Computed values

* HF on the fully Si–H terminated Si(110) surface, coverage 0.80 per nm², intact: RPA@PBEsol//r2SCAN+rVV10 (remark: not checked against measurements) adsorption energy (negative if bound) -0.05 eV
* atomic S adsorbed on a free monolayer of MoS2, coverage 0.72 per nm²: r2SCAN+rVV10 (remark: not checked against measurements) adsorption energy (negative if bound) -2.02 eV
* AlMeCl2 adsorbed on hydroxylated monoclinic HfO2(-111), with 2.3 terminal OH and 2.3 bridging OH per nm², coverage 0.76 per nm², intact: RPBE-D3//r2SCAN+rVV10 (remark: not checked against measurements; counts from the monomer, though the vapour can be largely dimers; a bond of the surface opens) adsorption energy (negative if bound) -2.46 eV
* SiH3(NEt2) adsorbed on bare RuAl(110), coverage 1.00 per nm², intact: r2SCAN+rVV10 (remark: this method missed its lab check; at best metastable, as a reacted form is lower in r2SCAN+rVV10) adsorption energy (negative if bound) -0.88 eV
* B₂H₆/anatase TiO₂(101) adsorption system with a bare substrate, coverage 0.86 per nm², intact: RPBE-D3//r2SCAN+rVV10 (remark: not checked against measurements) adsorption energy (negative if bound) -0.41 eV
* ZrCl4 adsorbed on amorphous SiO2 with 4.1 OH per nm², coverage 0.69 per nm², intact: CCSD(T)-corrected RPA+rSE//r2SCAN+rVV10 (remark: not checked against measurements; distant slab atoms move, so it may depend on the cell's size; one small patch, and a learned potential made the glass; the surface is metastable, as it has a lower form) adsorption energy (negative if bound) -1.22 eV
* CF on clean TiN(100), coverage 0.86 per nm², intact: RPBE (remark: the same calculation in r2SCAN+rVV10 missed its lab check; at best metastable, as a reacted form is lower in r2SCAN+rVV10) adsorption energy (negative if bound) -2.94 eV
* N₂H₄ adsorbed on Ru(0001) already carrying 5.9 O adatoms per square nanometre, 1.02 nm² cell: r2SCAN+rVV10//rev-vdW-DF2 (remark: the same calculation in rev-vdW-DF2 missed its lab check on clean surfaces) adsorption energy (negative if bound) -1.90 eV, change in adsorption energy from the clean surface (positive if weaker) 0.02 eV
* CH₃CH(CH₃)CH₃ on the mixed aluminum/iridium-terminated IrAl (110) surface: rev-vdW-DF2 (remark: this method missed its lab check) adsorption energy (negative if bound) -0.48 eV, formation energy (against CH4(g) and H2(g)) 1.41 eV
* Co(CH₂CHCH₂)(CO)₃ on the mixed cobalt/silicon-terminated CoSi₂ (110) surface: RPBE//rev-vdW-DF2 (remark: the same calculation in rev-vdW-DF2 missed its lab check) adsorption energy (negative if bound) 0.31 eV, formation energy (against Co(s), CH4(g), H2O(g) and H2(g)) 9.93 eV
* Ta(NMe2)5 adsorbed on β-Si3N4(0001) with 6.0 OH and 6.0 NH per nm², coverage 0.67 per nm², intact: RPBE-D3//r2SCAN+rVV10 (remark: not checked against measurements; the surface is metastable, as it has a lower form; at best metastable, as a reacted form is lower in r2SCAN+rVV10) adsorption energy (negative if bound) -0.83 eV
* SiMe3(NMe2) adsorbed on bare β-Mo2N(001), coverage 0.69 per nm², intact: r2SCAN+rVV10 (remark: this method missed its lab check; the surface is metastable, as it has a lower form) adsorption energy (negative if bound) -1.63 eV